Computed values

- cleavage of the Si–N bond of the silicon nitride cluster model SiF₃-NHSi(OH)₃ by HF in aqueous solution, 3 further explicit waters, etchant at 1 mol/L, associative path: LC-ωPBE-D3(BJ)/SMD//B3LYP-D4 (remark: this method missed its lab check; ωB97M-V's Si-N barriers are far below those from measured etch rates) Gibbs energy barrier at 25 °C (largest rise from the reactants or any minimum reached first) 36.2 kJ/mol, log10 of the Eyring rate per bond in s⁻¹ (25 °C, 1 mol/L of etchant) 6.5
- clean (0001) facet of Ru, reaction Ru(EtCp)2 → C14H17Ru* + H* (by C-H scission; Ru(EtCp)2 = bis(ethylcyclopentadienyl)ruthenium) at a full inhibitor layer of hexafluoroacetylacetone (enol) (bound by Hhfac → C5HO2F6* + ½ H2; 2.5 per nm²), 1.57 nm² cell, gas at 10 Pa: transition-state theory on optB88-vdW//r²SCAN+rVV10 (remark: not checked against measurements; assumes that the H is carried off; the inhibitors move aside, over an unknown barrier; with estimated vibrations) log10 of the net rate per site in s⁻¹, ignoring competing reactions (150 °C) 0.2, log10 of the net rate per site in s⁻¹, ignoring competing reactions (250 °C) -0.2, log10 of the net rate per site in s⁻¹, ignoring competing reactions (350 °C) -0.4
- (0001) face of beta-Si₃N₄ carrying 6.0 NH₂ and 6.0 NH groups per square nanometer, etch step (*N)2(*NH)Ge(NH2) + HF(g) + H2O(g) → (*N)2(*NH)GeF + H2O(g) + NH3(g) (HF replacing NH2, with H2O as the proton's relay; Ge in place of the reacting Si atom), 1.50 nm² cell: RPBE//r²SCAN+rVV10 (remark: not checked against measurements) co-adsorption energy of both molecules before reaction (negative if bound) -0.70 eV, reaction energy (from the separated reactants to the separated products) -0.81 eV, reaction energy (from the separated reactants to the adsorbed products, before desorption) -0.92 eV, desorption energy of both gaseous products 0.11 eV
- N dangling bond (backed by three Ga) near the interface of HfO₂ on GaN(0001), 1.1 Å into the GaN from interface 2, the N face, (000-1), of GaN against HfO2, total charge 0, reaction: N• + H2 → N-H + H: r2SCAN (remark: one path at one site in one model; the start is hardly a minimum; the released atom ends up bonded, not free; not checked against measurements) forward barrier 0.01 eV, reaction energy (final less initial state) -0.95 eV